Simulation summary

Compound & Symmetry & Case & expt. & Functional & Remark & Result \\
\hline
CdInGaSnO$_{6}$ & R3 & - & - & hybrid DFT (HSE06) & - & V/N 11.7 Å³ per atom \\
BaHgGeTe4 & Ama2 & temperature: 300 & - & Boltzmann equation in the hybrid HSE06 & - & average lattice thermal conductivity at 300 K from the Boltzmann transport equation (HSE06) 0.53 W/m-K; lowest directional lattice thermal conductivity at 300 K from the Boltzmann transport equation with HSE06 0.42 W/m-K; ratio of maximum to minimum directional lattice thermal conductivity at 300 K from the Boltzmann transport equation with HSE06 1.40; average phonon broadening relative to mode frequency at 300 K from the BTE with the HSE06 hybrid functional 4.52 %; relative weight of the Wigner coherence term in κ$_{lat}$ at 300 K (BTE with the HSE06 hybrid functional) 17.45 % \\
hexagonal YGaO$_{3}$ & P6$_{3}$cm & - & - & DD-RSH-CAM with spin-orbit coupling & - & calculated excess of the smallest direct bandgap over the fundamental bandgap at the DD-RSH-CAM level 0.06 eV \\
Pr$_{4}$OsTl & F-43m & - & - & DFT (r2SCAN) & - & elastic shear modulus 23 GPa; Young's modulus (Y) 61 GPa \\
SrWON$_{2}$ & Cc & - & - & rev-vdW-DF2 & - & ρ$_{calc}$ 8.12 g cm⁻³; ΔE vs. competing phases 5 meV/atom \\
AgAuPa2N4 & R-3m & - & - & hybrid DFT (HSE06) & - & net magnetic moment μ 0.00 Bohr magnetons per atom \\
Mg$_{9}$Ni$_{16}$O$_{32}$ & R3 & - & - & r2SCAN+U & - & formation enthalpy -1.63 eV per atom \\
Li$_{2}$In$_{4}$AlAs$_{3}$Se$_{4}$ & Cmc2$_{1}$ & - & - & TASK & - & calculated difference between the minimum direct gap and the fundamental gap with the TASK functional 0.00 eV \\
LiAlGe$_{6}$(11-1) slab & P-1 & - & - & r2SCAN+rVV10 & - & surface energy γ 1.13 J/m² \\
SrIr$_{2}$Ge$_{2}$ & I4/mmm & - & - & r2SCAN+rVV10 & - & net magnetic moment μ 0.00 Bohr magnetons per atom \\
Co3AlO6 & R-3 & - & - & DD-r2SCANH & - & excess of the smallest direct bandgap over the fundamental bandgap at the DD-r2SCANH level 0.02 eV \\
BeW$_{6}$O$_{12}$ & R3 & - & - & DFT (PBEsol) & - & elastic shear modulus 86 GPa; Young's modulus (Y) 215 GPa \\
LiI & P4/nmm & - & LiI (NaCl structure, Fm-3m): density = 4.061 g/cm³ (298 K, X-ray density, X-ray diffraction) & r2SCAN+D4 & - & ρ$_{calc}$ 3.49 g cm⁻³; ΔE vs. competing phases 37 meV/atom \\
PoTe & P2 & - & - & r2SCAN+rVV10 & - & formation enthalpy -0.01 eV per atom \\
ZnSiAs$_{2}$ & P-4m2 & - & ZnSiAs2 (I-42d): smallest direct gap = 2.13 eV (300 K, A transition, electroreflectance) & r2SCAN+rVV10 & - & calculated lowest direct bandgap 0.60 eV \\
ZnGeAsP & Cc & carriers: both & - & HSE06 with spin-orbit coupling where it matters, averaged at 300 K & - & HSE06 mean hole effective mass m$_{h}$* 0.38 m0 \\
SiSF$_{8}$ & R3 & - & - & hybrid DFT (HSE06) & - & calculated E$_{g}$ 7.63 eV \\
V$_{2}$MoC$_{3}$ & P6$_{3}$/mmc & - & - & DFT (r2SCAN) & - & V/N 9.5 Å³ per atom \\
Hf$_{2}$Co$_{3}$InSn & R3m & - & - & DFT (r2SCAN) & - & formation enthalpy -0.32 eV per atom \\
TiTaRu$_{4}$GaGe & P4/mmm & temperature: 300 & - & DFT (r2SCAN) & without scattering by electrons & κ$_{L}$ along the highest-κ direction at 300 K (r2SCAN, BTE) 18.13 W/m-K; isotopically pure average lattice thermal conductivity at 300 K (r2SCAN, BTE) 21.14 W/m-K; κ$_{L}$ along a at 300 K (BTE, r2SCAN) 18.13 W/m-K; κ$_{ph}$(300 K) parallel to b from the Peierls–Boltzmann equation at the r²SCAN level 18.13 W/m-K; c-axis lattice thermal conductivity at 300 K from the Boltzmann transport equation with r2SCAN 16.14 W/m-K \\
RbSbSiO5 & Pna21 & - & - & G0W0 with spin-orbit coupling & - & calculated E$_{g}$ 6.16 eV \\
PrFeN$_{2}$ & Cmcm & - & - & DFT (r2SCAN) & 4f moments left out & net magnetic moment μ 0.00 Bohr magnetons per atom \\
CrTiTaO$_{6}$ & P312 & - & - & DFT (r2SCAN) & - & formation enthalpy -2.97 eV per atom \\
AgTe$_{4}$ & R-3m & - & - & DFT (r2SCAN) & - & transport spin polarization (negative if minority spins dominate) 0.00 %; lowest intraband plasma frequency over all polarization directions 6.07 eV; largest plasma energy ħω_p along any direction 7.14 eV; ρ × λ 11.6 10⁻¹⁶ Ω m²; best-axis resistivity scaling figure of merit ρ$_{0}$ × λ 9.8 10⁻¹⁶ Ω m²; product of bulk resistivity and mean free path along the least favourable axis 12.8 10⁻¹⁶ Ω m² \\